* Ge1 Li2 Mo1 O6 (R-3), sheared by +1.5% between the [11-20] and [1-100] axes: HSE06@PBE calculated direct gap Eg,dir 4.362 eV